* reaction MoO2(acac)2(g) + 4/3 AlH3(N(CH3)3)(g) → Mo(s) + 4/3 AlH2(acac)(g) + 4/3 N(CH3)3(g) + 10/3 CO(g) + 3 H2(g), acac: acetylacetonate: r2SCAN+rVV10//rev-vdW-DF2 (remark: this method missed its lab check, putting depositions too far uphill) electronic reaction energy 5.07 eV, reaction free energy with each gas at 1 bar (200 °C) -0.27 eV, reaction free energy with each gas at 1 bar (300 °C) -1.22 eV, reaction free energy with each gas at 1 bar (400 °C) -2.17 eV
* reaction Ru(MeCp)2(g) + 12 HCOOH(g) → Ru(s) + 24 CO(g) + 19 H2(g): RPBE//rev-vdW-DF2 (remark: this method missed its lab check, putting depositions too far uphill) electronic reaction energy 25.29 eV, reaction free energy with each gas at 1 bar (200 °C) 0.36 eV, reaction free energy with each gas at 1 bar (300 °C) -3.80 eV, reaction free energy with each gas at 1 bar (400 °C) -7.99 eV
* the reaction Rh(acac)(cod)(g) + 53/2 N2O(g) → Rh(s) + 13 CO2(g) + 7 H2(g) + 53/2 N2(g) + 5/2 H2O(g), acac: acetylacetonate, cod: 1,5-cyclooctadiene: RPBE//rev-vdW-DF2 (remark: this method missed its lab check, putting depositions too far uphill) electronic reaction energy -62.44 eV, reaction free energy with each gas at 1 bar (200 °C) -79.69 eV, reaction free energy with each gas at 1 bar (300 °C) -82.75 eV, reaction free energy with each gas at 1 bar (400 °C) -85.88 eV